CaNb2S6 (C2/m), -2% uniaxial strain along [100]
functional: PET-OMat-S (machine-learned potential)
energy difference ΔE with respect to the unstrained lattice: 1.583 meV atom⁻¹
longitudinal stress in uniaxial tension (+) or compression (−): -0.939 GPa

CrSn2 (P6222), +0.75% (0001) biaxial strain
functional: r2SCAN+SOC
density of states within about 0.2 eV of the Fermi energy: 0.625 states/eV per atom
maximum spin magnetic moment on a single atom: 3.465 μ_B
maximum magnitude of the site-projected orbital moment: 0.018 μ_B